Crystal	Symmetry	Functional	Result
CaZn2In2	I4/mmm	DFT-r2SCAN	single-crystal elastic constant C11 90.1 GPa; single-crystal elastic constant C12 26.5 GPa; single-crystal elastic constant C13 45.7 GPa; single-crystal elastic constant C33 89.5 GPa; single-crystal elastic constant C44 29.5 GPa; single-crystal elastic constant C66 33.8 GPa
orthorhombic In1 Pt2 Sn1	Pmmn, no. 59	DFT-r2SCAN	single-crystal elastic constant C44 63.8 GPa; single-crystal elastic constant C55 17.7 GPa; single-crystal elastic constant C66 64.3 GPa
tetragonal Ag1 B1 O4 Zn2	I-42m, no. 121	DFT-r2SCAN	single-crystal elastic constant C11 247 GPa; single-crystal elastic constant C12 159 GPa; single-crystal elastic constant C13 141 GPa; single-crystal elastic constant C33 165 GPa; single-crystal elastic constant C44 59.4 GPa; single-crystal elastic constant C66 67.5 GPa
Lu4Hf3O12	P-1	DFT-r2SCAN	single-crystal elastic constant C45 -0.1 GPa; single-crystal elastic constant C46 1.6 GPa; single-crystal elastic constant C56 5.9 GPa
tetragonal Ni9 Si2 Sn1	P4/mmm, no. 123	DFT-r2SCAN	single-crystal elastic constant C11 319 GPa; single-crystal elastic constant C12 169 GPa; single-crystal elastic constant C13 168 GPa; single-crystal elastic constant C33 317 GPa; single-crystal elastic constant C44 128 GPa; single-crystal elastic constant C66 129 GPa
tetragonal Ga6 Pt1 Sr1	P4/mmm, no. 123	DFT-r2SCAN	single-crystal elastic constant C11 128 GPa; single-crystal elastic constant C12 40.9 GPa; single-crystal elastic constant C13 59.6 GPa; single-crystal elastic constant C33 129 GPa; single-crystal elastic constant C44 31.8 GPa; single-crystal elastic constant C66 27.8 GPa
C12H10Cu2N4O8	P21/c	r2SCAN+rVV10	single-crystal elastic constant C44 9.4 GPa; single-crystal elastic constant C55 7.1 GPa; single-crystal elastic constant C66 11.9 GPa; single-crystal elastic constant C15 -2.5 GPa; single-crystal elastic constant C25 -5.0 GPa; single-crystal elastic constant C35 -1.2 GPa
ScCr(BO3)2	R-3	r2SCAN+U	single-crystal elastic constant C11 398 GPa; single-crystal elastic constant C12 142 GPa; single-crystal elastic constant C13 120 GPa; single-crystal elastic constant C33 241 GPa; single-crystal elastic constant C44 94.6 GPa; single-crystal elastic constant C14 34.7 GPa
Ca3MgCu	P21/m	DFT-r2SCAN	single-crystal elastic constant C44 14.2 GPa; single-crystal elastic constant C55 10.4 GPa; single-crystal elastic constant C66 18.5 GPa; single-crystal elastic constant C15 0.2 GPa; single-crystal elastic constant C25 4.1 GPa; single-crystal elastic constant C35 -6.3 GPa
triclinic Ag1 Cu2 O4	P-1, no. 2	DFT-r2SCAN	single-crystal elastic constant C45 11.4 GPa; single-crystal elastic constant C46 -2.7 GPa; single-crystal elastic constant C56 2.1 GPa
monoclinic Au2 Ba3 Ga4	C2/m, no. 12	DFT-r2SCAN	single-crystal elastic constant C44 19.2 GPa; single-crystal elastic constant C55 20.5 GPa; single-crystal elastic constant C66 17.3 GPa; single-crystal elastic constant C15 -5.1 GPa; single-crystal elastic constant C25 -2.3 GPa; single-crystal elastic constant C35 -6.2 GPa
monoclinic Al3 Ho2 Si2	C2/m, no. 12	DFT-r2SCAN	single-crystal elastic constant C44 94.7 GPa; single-crystal elastic constant C55 71.8 GPa; single-crystal elastic constant C66 72.1 GPa; single-crystal elastic constant C15 4.9 GPa; single-crystal elastic constant C25 3.6 GPa; single-crystal elastic constant C35 3.4 GPa
hexagonal Co6 Hf1 Si4	P-6m2, no. 187	DFT-r2SCAN	single-crystal elastic constant C11 359 GPa; single-crystal elastic constant C12 132 GPa; single-crystal elastic constant C13 153 GPa; single-crystal elastic constant C33 354 GPa; single-crystal elastic constant C44 136 GPa
orthorhombic Co1 Zn6	Cmmm, no. 65	DFT-r2SCAN	single-crystal elastic constant C44 63.5 GPa; single-crystal elastic constant C55 53.1 GPa; single-crystal elastic constant C66 86.1 GPa
orthorhombic Cr1 Cu1 Se4 Sn1	Imma, no. 74	DFT-r2SCAN	single-crystal elastic constant C44 44.4 GPa; single-crystal elastic constant C55 42.8 GPa; single-crystal elastic constant C66 24.7 GPa
monoclinic In1 Te2	C2/m, no. 12	r2SCAN+rVV10	single-crystal elastic constant C46 -0.1 GPa